With DFT-r2SCAN, we obtain for an interstitial Al atom in ordered Ge0.3125Si0.6875 (P1) (remark: may include the filling of a band) an Al binding energy (one added atom) of -3.23 eV and a voltage on addition of one Al atom of -1.08 V.
With DFT-r2SCAN, we obtain for an interstitial Al atom in Sc8C4N (R-3m) an Al binding energy (one added atom) of -1.90 eV, a voltage on addition of one Al atom of -0.63 V, a volume occupied by a single inserted Al atom of 18.9 Å3 and a change in the cell's net magnetic moment due to a single aluminum interstitial of -3.07 μ_B.
Calculations on an interstitial Al atom in CaGd4O7 (P-1) with DFT-r2SCAN (remark: with the framework broken) yield an Al binding energy (one added atom) of -3.67 eV.
Calculations on an interstitial Al atom in Lu2ZrO5 (Cmcm) with DFT-r2SCAN yield an Al binding energy (one added atom) of -3.06 eV, a voltage on addition of one Al atom of -1.02 V, a volume occupied by a single inserted Al atom of 4.1 Å3 and a change in the cell's net magnetic moment due to a single aluminum interstitial of 1 μ_B.
Calculations on an interstitial Al atom in ordered Hg0.2Cd0.8Te (R3m) with r2SCAN+rVV10 (remark: may include the filling of a band, for that concentration alone, with the framework broken) yield an Al binding energy (one added atom) of -1.26 eV.